Calculated properties

Calculations on Y3Pt5 [Cmmm] with r²SCAN yield a nearest neighbours (Y–Pt) of 2.82 Å and a nearest neighbours (Pt–Pt) of 2.88 Å.